the iron nickel germanide Fe2NiGe2 (Pmma) was studied in r2SCAN + SOC, where its MAE per unit volume equals 0.38 MJ/m³ and its magneto-crystalline anisotropy energy E_MCA equals 0.078 meV per magnetic atom.
Within r2SCAN + SOC, CrSnTe3 (R-3) is found to have a MAE per unit volume of 0.40 MJ/m³, a magneto-crystalline anisotropy energy E_MCA of 0.37 meV per magnetic atom, an anisotropy field Ba of 5.0 T, a κ (magnetic hardness) of 3.52 and a theoretical maximum energy product of 8 kJ/m³.
the Ti-W-Pd compound Ti4WPd3 (P4/mmm) was studied in r2SCAN + SOC, where its MAE per unit volume equals -0.091 MJ/m³ and its magneto-crystalline anisotropy energy E_MCA equals -0.036 meV per magnetic atom.
Eu2BrClF2 (P4mm) was studied in r2SCAN + SOC, where its MAE per unit volume equals 0.61 MJ/m³ and its magneto-crystalline anisotropy energy E_MCA equals 0.23 meV per magnetic atom.
the Ti-Ta-In compound Ti5TaIn4 (P4/mmm) was studied in r2SCAN + SOC, where its MAE per unit volume equals 0.13 MJ/m³ and its magneto-crystalline anisotropy energy E_MCA equals 0.051 meV per magnetic atom.
Within r2SCAN + SOC, HfCo7 (P4/mmm) is found to have a MAE per unit volume of 0.19 MJ/m³, a magneto-crystalline anisotropy energy E_MCA of 0.016 meV per magnetic atom, an anisotropy field Ba of 0.38 T, a κ (magnetic hardness) of 0.39 and a theoretical maximum energy product of 273 kJ/m³. As measured, HfCo7 (orthorhombic) has a magnetic anisotropy constant of 1.6 MJ/m³.
the calcium manganese germanide CaMn6Ge6 (P6/mmm) was studied in r2SCAN + SOC, where its MAE per unit volume equals 0.15 MJ/m³, its magneto-crystalline anisotropy energy E_MCA equals 0.030 meV per magnetic atom, its anisotropy field Ba equals 0.46 T, its κ (magnetic hardness) equals 0.52 and its theoretical maximum energy product equals 140 kJ/m³.
Cr3Ru (P4/mmm) was studied in r2SCAN + SOC, where its MAE per unit volume equals -2.13 MJ/m³ and its magneto-crystalline anisotropy energy E_MCA equals -0.23 meV per magnetic atom.